Simulation summary

## Si-doped InGaZnO<sub>4</sub> (R3m, 11.1% of Zn sites substituted, 1.4×10²¹ cm⁻³), non-SOC calculation, crystal with distinct Ga and Zn layers, ordered array of charge-neutral dopants, undoped lattice constants from r2SCAN
LAK on r²SCAN geometries results
remark: the same calculation in HSE06 missed its lab check
calculated change in the gap between the host-like VBM and CBM on doping: 0.042 eV

## amorphous InGaZnO<sub>4</sub>, Ga atom (bonded to 4 O at 1.81 to 1.92 Å), pristine, quenched model 1
r²SCAN with semicore states results
remark: such values missed their lab check; a learned potential made the glass
⁷¹Ga NMR quadrupolar coupling parameter C_Q: 15.3 MHz

## monoclinic hafnia, vacancy–carbon complex (V<sub>O</sub>–C<sub>O</sub>), charge -1, spin 1/2, on the O site with 4 Hf at a mean 2.20 Å and the O site with 3 Hf at a mean 2.08 Å, about C1 symmetry, nucleus: Hf with 5 O at 2.06 to 2.30 Å and 1 C at 2.09 Å, 3.43 Å from the atom with the most spin
r²SCAN on HSE06 geometries results
remark: hardly checked against measurements for such a metal; the orbital term is left out, and may be large; the isotropic part lacks core polarization
Hf-177 isotropic HFCC: 18.2 MHz
dipolar ¹⁷⁷Hf hyperfine coupling constant T (A∥ = a<sub>iso</sub> + 2T): 5.24 MHz

## Si surface vacancy on CsCl-structured RuSi(110) with mixed Ru–Si termination, ideal, unreconstructed surface
PBEsol + transition-state theory with r²SCAN vibrations results
remark: the same calculation in r2SCAN missed its lab check on pure metals' adatoms
log10 of the defect diffusion coefficient in cm²/s at 300 °C perpendicular to [001]: -19.3
log10 of the mass-transfer surface diffusivity δ<sub>s</sub>·D<sub>s</sub> in cm^3/s across [001] at 100 °C, stoichiometric composition: -69.7
log10 of the mass-transfer surface diffusivity δ<sub>s</sub>·D<sub>s</sub> in cm^3/s across [001] at 300 °C, stoichiometric composition: -48.7
log10 of the mass-transfer surface diffusivity δ<sub>s</sub>·D<sub>s</sub> in cm^3/s across [001] at 400 °C, stoichiometric composition: -42.8

## Sc-for-Mo substitution in a freestanding 2H-phase MoTe<sub>2</sub> monolayer
HSE06 results
remark: such sites, shapes and spins missed their lab check
shortest Sc–Te interatomic distance at charge -2: 2.81 Å
Bader charge on Sc (q = -2): 1.58 e

## 4H-silicon carbide, vacancy–silicon complex (V<sub>C</sub>–Si<sub>C</sub>), 4H polytype, charge +1, spin 1/2, on the quasi-cubic site of C and the quasi-cubic site of C, about C1 symmetry, nucleus: Si with 3 C at 1.85 to 1.89 Å, 3.2 Å from the atom with the most spin
r²SCAN on HSE06 geometries results
remark: the isotropic part lacks core polarization
isotropic hyperfine constant a(²⁹Si): -101 MHz
A<sub>dip</sub>(²⁹Si) (A∥ = A<sub>iso</sub> + 2A_dip): -17.6 MHz

## amorphous Si<sub>2</sub>N<sub>2</sub>O with NH<sub>2</sub>, OH and NH surface densities of 1.7, 3.4 and 3.4 nm⁻², respectively, etch step (*NH)2(*O)Si(OH) + HF(g) → (*NH)2SiF(OH) + *OH (HF breaking the Si-O back bond, with a neighbouring group of the surface as the proton's relay), at the Si atom initially bonded to two O (1.62, 1.66 Å) and two N (1.70, 1.73 Å), 1.66 Å bond cleaved, 1.18 nm² surface cell
rev-vdW-DF2//r²SCAN+rVV10 results
remark: r2SCAN+rVV10 missed its lab check on barriers; a higher saddle may lie on the way; its edge-sharing tetrahedra may be unusually reactive; one patch of a glass that a learned potential made; one site of one small amorphous model; the saddle covers only a later part of the step; the surface is metastable, as it has a lower form
activation energy from the adsorbed state: 1.97 eV
ΔE<sub>TS</sub> vs. isolated reactants: 1.49 eV

## clean RuAl(110) with adsorbed F<sub>2</sub>, coverage 1.00 per nm², reacted: split into 2 × F (on Al and Ru), 1 F-F bond opened
vdW-DF2 results
shortest interfacial F-Al bond, adsorbate F to substrate Al: 1.77 Å

## clean silver (111) surface, ordered monolayer of the thiol C18H38S (R-SH → RS* + ½ H2, R = octadecyl), 4.63 molecules/nm², 1 per cell
BEEF-vdW on rev-vdW-DF2 geometries results
remark: not checked against measurements; without the metal adatoms that real thiolates bind
reaction energy per molecule relative to the uncoated surface and gas-phase molecules (negative = favorable): -1.42 eV

## adlayer of dmap on Al-terminated θ-CuAl2(001), 1.83 nm² cell, dmap: 1-dimethylamino-2-propoxide
RPBE//rev-vdW-DF2 results
remark: not checked against measurements; lies above a mixture of thinner and denser layers in rev-vdW-DF2
E<sub>form</sub> per adsorbate (average), coverage 3.3 nm⁻², gas-phase references CH<sub>4</sub>, H<sub>2</sub>O, NH<sub>3</sub> and H<sub>2</sub>: 5.47 eV

## tetragonal (P42/nmc) phase of ZrO<sub>2</sub> doped with Ba on 3.12% of cation sites, with 1.56% of the O sites vacant for charge compensation, on a (001) polar-phase template at 0% epitaxial strain, in its own energetically favored orientation, one Zr<sub>31</sub>BaO<sub>63</sub> quasirandom configuration
r²SCAN+rVV10 results
remark: this method missed its lab check
energy relative to the polar orthorhombic Pca2_1 film: 33.4 meV per formula unit

## single Zn atom on freestanding 1H-WS<sub>2</sub> monolayer with two adjacent S column vacancies (four S atoms missing)
HSE06+rVV10 on r²SCAN+rVV10 geometries results
remark: the same calculation in r2SCAN+rVV10 missed its lab check
E<sub>b</sub> at the lowest-energy site, relative to the free atom (positive = bound): 1.23 eV
transition-state energy relative to the isolated atom, for passage through the sheet: 0.81 eV
lowest-energy-site energy with respect to an adatom on the pristine monolayer: -1.03 eV
energy difference between the penetration transition state and an adatom on the pristine sheet, positive if the transition state is higher: 1.01 eV

## slab model of the monoclinic ZrO<sub>2</sub> (-101) surface (P21/c, free-standing, 8 cation layers), clean surface
r²SCAN+rVV10 results
remark: not checked against measurements
average bond distance in metal layer 1 counting inward from the surface (mean of top and bottom): 2.044 Å
average bond distance in metal layer 2 counting inward from the surface (mean of top and bottom): 2.140 Å
average bond distance in metal layer 3 counting inward from the surface (mean of top and bottom): 2.162 Å
average bond distance in metal layer 4 counting inward from the surface (mean of top and bottom): 2.141 Å

## the aqueous cleavage of the Si-N bond of Si(NH2)3-N(SiH3)2 (a cluster model of silicon nitride) by NH3, 3 further explicit waters, etchant at 1 mol/L, associative path
ωB97M-V/C-PCM//B3LYP-D4 results
remark: this method missed its lab check
relative Gibbs energy of the pre-reactive complex (25 °C, separated reactants as zero): 30.3 kJ/mol
relative Gibbs energy of TS1 (Si-O bond forming and H transfer, 25 °C, separated reactants taken as zero): 101.7 kJ/mol
Gibbs free energy of the first intermediate (adduct) relative to the separated reactants at 25 °C: 15.2 kJ/mol
second-intermediate free energy referenced to the free reactants (adduct, 25 °C): 77.4 kJ/mol
Gibbs free energy of TS3 (Si-N bond cleavage and H transfer) relative to the separated reactants at 25 °C: 131.3 kJ/mol
relative Gibbs energy of the post-reaction complex (25 °C, separated reactants as zero): 40.5 kJ/mol

## H-transfer step from adsorbed CH<sub>2</sub>CNHCH to the Ru(0001) surface, CH<sub>2</sub>CNHCH* → CH<sub>2</sub>CNHC* + H*
r²SCAN+rVV10//rev-vdW-DF2 results
remark: the same calculation in rev-vdW-DF2 missed its lab check
reaction barrier measured from the adsorbed reactant: 0.43 eV

## AlN(000-1)-(2×2)-Al_ad, clean surface, reaction Ga(C2H5)3(g) → Ga(C2H5)2* + C2H5* (dissociative adsorption; Ga(C2H5)2 goes to the N rest atom and C2H5 to the Al adatom) at an adatom and the nearest rest atom (bare Al and bare N), in-plane supercell area 1.00 nm²
r²SCAN+rVV10 results
r(Ga-N), bond formed, in the product geometry: 1.88 Å
r(C-Al), bond formed, in the product geometry: 1.96 Å